DFT results

Formula  Symmetry  Theory  Result
InIrLa₅  P4/mmm, #123  r2SCAN  states at Fermi level with spin-orbit coupling 1.09 per eV per atom
Co₂LiO₄  P2/m, #10  r2SCAN+U  mean Bader charge (Li) 0.91 e; mean Bader charge (Co) 1.59 e; mean Bader charge (O) -1.02 e